Computed values

(131) CrB-type VB surface | r²SCAN | surface energy 3.92 J/m2
Ag3Sn3Ge2P6 (I-43m), (110) surface | r²SCAN (remark: perhaps lowered by a distortion) | surface energy 0.81 J/m2